Simulation summary

PET-OMat-S+D3(BJ) (machine-learned potential) gives a two-dimensional structure of BiSbSe3 in R3m (2-layer slab) a cleaving energy of 0.37 J/m².